crystal	symmetry	case	method	remark	result
Ba2Zn3In4Sn	P-4m2	-	hybrid DFT (HSE06)	-	near-Fermi-level density of states (DOS, window half-width ≈ 0.4 eV) 0.320 states/eV per atom
SrCa2Te3(001)	Immm	film 13.6 angstroms in thickness	DFT (PBEsol)	-	IP 4.41 eV
ordered Cd0.5Zn0.5Te(110)	Pmc2_1	film 7.7 angstroms in thickness	SOGGA	-	IP 5.17 eV
TiTaV2O6	R3	neutral V-on-Ti antisite, 40-atom cell	hybrid DFT (HSE06)	doubtful	net spin magnetic moment per cell 23 Bohr magnetons; largest local magnetic moment (spin contribution) 2.557 Bohr magnetons
Mg2Au3Ag4	C2/m	neutral gold-on-magnesium antisite defect (Au_Mg), supercell size: 36 atoms	r²SCAN+SOC	-	near-Fermi-level density of states (DOS, window half-width ≈ 0.4 eV) 0.266 states/eV per atom
VWGeSi3	P4mm	(110) surface, 6.8 Å film	r²SCAN+SOC	doubtful: it includes the strain energy of another functional's geometry	surface energy per unit area 2.15 J m⁻²
LaSe2(100)	Immm	film 4.3 angstroms in thickness	PET-MAD-S 1.6 (machine-learned potential)	-	surface energy per unit area 0.56 J m⁻²
HfNi2Si2	I4/mmm	-	r²SCAN+rVV10	-	near-Fermi-level density of states (DOS, window half-width ≈ 0.4 eV) 0.506 states/eV per atom
Ca6Pd5Ag	Cmmm	-	DFT (PBEsol)	-	lowest optical phonon frequency at Γ (imaginary shown as negative) 29.33 1/cm
FeIr3	P4/mmm	-	SOGGA	-	near-Fermi-level density of states (DOS, window half-width ≈ 0.4 eV) 1.084 states/eV per atom; largest local magnetic moment (spin contribution) 2.211 Bohr magnetons
UPt(11-20)	R-3m	film 5.7 angstroms in thickness	PBEsol+SOC	-	near-Fermi-level density of states (DOS, window half-width ≈ 0.2 eV) 2.488 states/eV per atom; largest local magnetic moment (spin contribution) 1.340 Bohr magnetons; largest absolute orbital contribution to an atom's magnetic moment 0.941 Bohr magnetons
RbLiSnF6	P312	neutral hydrogen at an interstitial site (H_i), supercell size: 27 atoms	hybrid DFT (HSE06)	-	computed max. energy gap near EF 4.178 eV; computed E_LUMO − E_HOMO 2.060 eV; net spin magnetic moment per cell 1 Bohr magnetons